Simulation summary

| Formula | Case | Method | Remark | Result |
|---|---|---|---|---|
| SiOCH model surface of methylated a-SiO2 (2.8 Si-CH3/nm², 1.4 OH/nm²) | reaction O-[C4H12NSi]* + Ru(EtCp)2 → O-Ru(EtCp)* + [C4H12NSi]EtCp (Ru(EtCp)2 = bis(ethylcyclopentadienyl)ruthenium) at a full inhibitor layer of bis(dimethylamino)dimethylsilane (bound by SiMe2(NMe2)2 + H* → SiC4H12N* + C2H7N; 0.7 per nm²), 1.45 nm² cell | optB88-vdW//r²SCAN+rVV10 | not checked against measurements; a higher saddle may lie on the way; from a constrained structure, not a true saddle; one patch of a glass that a learned potential made; the slab may have a lower form | transition-state energy referenced to the reactants at infinite separation 2.84 eV; reaction barrier from the adsorbed state 3.86 eV |
| bare ruthenium(0001) | reaction [C6H13S]* + Ru(EtCp)2 → EtCp* + [C6H13S]Ru(EtCp) (Ru(EtCp)2 = bis(ethylcyclopentadienyl)ruthenium) at a full inhibitor layer of hexanethiol (bound by HexSH → C6H13S* + ½ H2; 5.7 per nm²), less one molecule per cell,, 1.57 nm² cell | rev-vdW-DF2//r²SCAN+rVV10 | not checked against measurements; an inhibitor lifts off the surface, over an unknown barrier; includes a rearrangement of the surface; the top may be a constrained point on the way into the layer | transition-state energy referenced to the reactants at infinite separation 3.32 eV |
| amorphous Al2O3 with 7.2 OH/nm² | reaction MoCl5 → MoCl4* + Cl* at a full inhibitor layer of methanethiol (bound by MeSH + OH* → CH3S* + H2O; 4.5 per nm²), 1.11 nm² cell | rev-vdW-DF2//r²SCAN+rVV10 | not checked against measurements; from a constrained structure, not a true saddle; one patch of a glass that a learned potential made; the slab has a lower form | transition-state energy referenced to the reactants at infinite separation 0.68 eV; reaction barrier from the adsorbed state 2.10 eV; ΔE_TS, inhibited minus uninhibited surface, each at its best site 2.10 eV |
| a-Si3N4 slab terminated by NH2 (4.3 nm⁻²) and NH (4.3 nm⁻²) | reaction [C6H4N3]* + Hf(NMe2)4 → NMe2* + [C6H4N3]Hf(NMe2)3 (Hf(NMe2)4 = tetrakis(dimethylamido)hafnium) at a full inhibitor layer of benzotriazole (bound by benzotriazole + NH2* → C6H4N3* + NH3; 3.4 per nm²), less one molecule per cell,, 1.16 nm² cell | rev-vdW-DF2//r²SCAN+rVV10 | not checked against measurements; from a constrained structure, not a true saddle; its edge-sharing tetrahedra may be unusually reactive; one patch of a glass that a learned potential made; the slab has a lower form; the top may be a constrained point on the way into the layer | transition-state energy referenced to the reactants at infinite separation 0.93 eV |